{"compound": "Zr4NbPd3", "space_group": "P4/mmm", "system": "(110) surface, 9.6 Å film", "method": "r²SCAN", "electron work function [eV]": 3.91}
{"compound": "Ti2NbPd8", "space_group": "C2/m", "system": "(001) surface plane, 12.0 Å film", "method": "r²SCAN", "mean nearest-neighbour (NN) spacing [Å]": 2.615, "distance between the top and bottom atomic planes of the slab [Å]": 11.22, "shortest nearest-neighbor distance [Å]": 2.483}
{"compound": "Ba3SbO6", "space_group": "R-3", "system": "neutral O_i, 30-atom cell", "method": "PBEsol", "density of states N(E) averaged over approximately EF ± 0.4 eV [states/eV per atom]": 0.544}
{"compound": "CaSb2O4", "space_group": "C2/m", "system": "freestanding sheet, 1 layer", "method": "r²SCAN+D3(BJ)", "cleaving energy [J m⁻²]": 0.34}
{"compound": "Ba8Cu5AuZn2", "space_group": "Fmm2", "method": "PBEsol", "calculated E_gap [eV]": 0.00}
{"compound": "BaAl2Sn2", "space_group": "I4/mmm", "system": "(100) surface plane, 4.7 Å film", "method": "PBEsol", "calculated E_gap [eV]": 0.00}
{"compound": "Hf2Pt2Se3Te5", "space_group": "P1", "system": "Fe substituting for Pt (site 2 of 2), 1 in 4", "method": "HSE06", "density of states N(E) averaged over approximately EF ± 0.4 eV [states/eV per atom]": 0.167, "electron spin polarization in an energy window around EF [%]": 36.29, "total spin moment ms of the cell [μ_B]": 2.067, "maximum atom-resolved spin moment [μ_B]": 2.885}
{"compound": "pyrite-type ZnSe2", "space_group": "Pa-3", "method": "PBEsol", "remark": "doubtful", "static relative permittivity": 24.2}